Calculated properties

Formula; Symmetry; System; Functional; Remark; Result
Mo; Im-3m; ordered alloy with Re on 1 of 16 Mo sites, neutral Mo15Re cell of symmetry Pm-3m, in tension along [100], other stresses relaxed; r²SCAN; -; "transverse strain along [010] at 1% tensile strain -0.3 %; transverse strain along [010] at 2.5% tensile strain -0.6 %; transverse strain along [010] at 5% tensile strain -1.2 %; transverse strain along [010] at 7.5% tensile strain -1.8 %; transverse strain along [010] at 10% tensile strain -2.5 %; transverse strain along [010] at 12.5% tensile strain -3.3 %"
Ru; P63/mmc; ordered alloy with Pd on 1 of 16 Ru sites, neutral Ru15Pd cell of symmetry P-6m2, in tension along [0001], other stresses relaxed; r²SCAN; run without spin, though a magnetic state lies lower at the highest stress; "transverse strain perpendicular to the loading direction and to [2-1-10] at 12.5% tensile strain -2.3 %; transverse strain perpendicular to the loading direction and to [2-1-10] at 15% tensile strain -2.8 %; transverse strain perpendicular to the loading direction and to [2-1-10] at 17.5% tensile strain -3.2 %"
W; Im-3m; ordered alloy formed by replacing 1 out of every 16 W atoms with Y, W15Y cell in Pm-3m, no net charge, uniaxial-stress tension in [100], other stress components zero; r²SCAN; -; "transverse strain perpendicular to the loading direction and to [010] at 15% tensile strain -4.3 %; transverse strain perpendicular to the loading direction and to [010] at 17.5% tensile strain -5.1 %"
V2AlC (vanadium aluminum carbide); P63/mmc; MAX phase, [2-1-10] uniaxial tension, transverse stresses relaxed; r²SCAN; run without spin, though a magnetic state lies lower at the highest stress; "transverse strain perpendicular to the loading direction and to [0001] at 15% tensile strain -2.1 %; transverse strain perpendicular to the loading direction and to [0001] at 17.5% tensile strain -2.1 %"
RuO2 (ruthenium oxide); P42/mnm; rutile-type structure, uniaxial tension along [110], other stresses relaxed; r²SCAN; run without spin, though a magnetic state lies lower at the highest stress; "transverse strain perpendicular to the loading direction and to [001] at 1% tensile strain 0.0 %; transverse strain perpendicular to the loading direction and to [001] at 2.5% tensile strain 0.1 %"
AlN (aluminum nitride); F-43m; tensile loading in the [111] direction, uniaxial stress state; r²SCAN; -; "transverse strain perpendicular to the loading direction and to [1-10] at 15% tensile strain -0.8 %; transverse strain perpendicular to the loading direction and to [1-10] at 16.2% tensile strain -0.8 %; transverse strain perpendicular to the loading direction and to [1-10] at 17.5% tensile strain -0.7 %"
Pt; Fm-3m; in tension along [100], other stresses relaxed; r²SCAN; "a lower, probably false magnetic state was set aside; past the first instability in r2SCAN"; "transverse strain perpendicular to the loading direction and to [010] at 22.5% tensile strain -5.7 %; transverse strain perpendicular to the loading direction and to [010] at 25% tensile strain -6.0 %; transverse strain perpendicular to the loading direction and to [010] at 27.5% tensile strain -6.4 %; transverse strain perpendicular to the loading direction and to [010] at 30% tensile strain -6.7 %; transverse strain perpendicular to the loading direction and to [010] at 32.5% tensile strain -6.9 %; transverse strain perpendicular to the loading direction and to [010] at 35% tensile strain -7.2 %"
ZnO; P63mc; wurtzite structure, in compression along [10-10], other stresses relaxed; r²SCAN; -; "ε_trans along [-12-10] at ε_axial = −12% 7.1 %; ε_trans along [-12-10] at ε_axial = −14% 8.7 %; ε_trans along [-12-10] at ε_axial = −16% 10.6 %; ε_trans along [-12-10] at ε_axial = −18% 12.9 %"
ScN (scandium nitride); Fm-3m; tensile loading in the [110] direction, uniaxial stress state; r²SCAN; past the first instability in r2SCAN; "transverse strain perpendicular to the loading direction and to [001] at 22.5% tensile strain 0.6 %; transverse strain perpendicular to the loading direction and to [001] at 25% tensile strain 1.0 %; transverse strain perpendicular to the loading direction and to [001] at 27.5% tensile strain 1.4 %; transverse strain perpendicular to the loading direction and to [001] at 30% tensile strain 1.8 %; transverse strain perpendicular to the loading direction and to [001] at 32.5% tensile strain 2.3 %; transverse strain perpendicular to the loading direction and to [001] at 35% tensile strain 2.8 %"
VSi2 (vanadium silicide); P6222; C40 crystal, stretched in the [0001] direction, cell otherwise free to relax; r²SCAN; run without spin, though a magnetic state lies lower at the highest stress; "transverse strain along [2-1-10] at 15% tensile strain -1.9 %; transverse strain along [2-1-10] at 17.5% tensile strain -2.1 %; transverse strain along [2-1-10] at 20% tensile strain -2.4 %; transverse strain along [2-1-10] at 22.5% tensile strain -2.6 %; transverse strain along [2-1-10] at 25% tensile strain -2.9 %"
GaSb (gallium antimonide); F-43m; tensile loading in the [111] direction, uniaxial stress state; r²SCAN; -; "transverse strain perpendicular to the loading direction and to [1-10] at 1% tensile strain -0.2 %; transverse strain perpendicular to the loading direction and to [1-10] at 2.5% tensile strain -0.4 %; transverse strain perpendicular to the loading direction and to [1-10] at 5% tensile strain -0.7 %; transverse strain perpendicular to the loading direction and to [1-10] at 7.5% tensile strain -1.0 %; transverse strain perpendicular to the loading direction and to [1-10] at 10% tensile strain -1.2 %; transverse strain perpendicular to the loading direction and to [1-10] at 12.5% tensile strain -1.4 %"
Ni3Al; Pm-3m; L12 structure, in tension along [100], other stresses relaxed; PBEsol; -; "transverse strain along [010] at 1% tensile strain -0.4 %; transverse strain along [010] at 2.5% tensile strain -0.9 %; transverse strain along [010] at 5% tensile strain -1.7 %; transverse strain along [010] at 7.5% tensile strain -2.4 %; transverse strain along [010] at 10% tensile strain -3.0 %"
GaN (gallium nitride); P63mc; ordered alloy formed by replacing 1 out of every 8 Ga atoms with Al, WZ structure, P3m1 Ga7AlN8 cell, charge state q = 0, tension ∥ [0001], other σij = 0; r²SCAN; -; "transverse strain perpendicular to the loading direction and to [2-1-10] at 1% tensile strain -0.2 %; transverse strain perpendicular to the loading direction and to [2-1-10] at 2.5% tensile strain -0.4 %; transverse strain perpendicular to the loading direction and to [2-1-10] at 5% tensile strain -0.8 %; transverse strain perpendicular to the loading direction and to [2-1-10] at 7.5% tensile strain -1.0 %; transverse strain perpendicular to the loading direction and to [2-1-10] at 10% tensile strain -1.2 %; transverse strain perpendicular to the loading direction and to [2-1-10] at 12.5% tensile strain -1.3 %"
HfO2 (hafnium oxide); Pca21; polar o-phase (b < c < a setting), uniaxial tensile stress along [100], lateral stresses relaxed; r²SCAN; -; "transverse strain along [010] at 1% tensile strain -0.3 %; transverse strain along [010] at 2.5% tensile strain -0.7 %; transverse strain along [010] at 3.8% tensile strain -1.0 %; transverse strain along [010] at 4.4% tensile strain -1.1 %; transverse strain along [010] at 5% tensile strain -1.1 %"
Ni3Si (nickel silicide); Pm-3m; L1_2 phase, under uniaxial tensile stress along [100]; r²SCAN; "run without spin, though a magnetic state lies lower at the highest stress; past the first instability in r2SCAN"; transverse strain perpendicular to the loading direction and to [010] at 35% tensile strain -5.6 %
Nb-Al compound NbAl3; I4/mmm; D022 structure, uniaxial tension along [100] at a constant hydrostatic tension of 2 GPa, all other stress components relaxed, stress and strain measured from the hydrostatic state; r²SCAN; past the first instability in r2SCAN; "transverse strain along [010] at 15% tensile strain -5.2 %; transverse strain along [010] at 15.7% tensile strain -5.8 %; transverse strain along [010] at 16.2% tensile strain -6.3 %; transverse strain along [010] at 16.9% tensile strain -7.0 %; transverse strain along [010] at 17.5% tensile strain -8.6 %"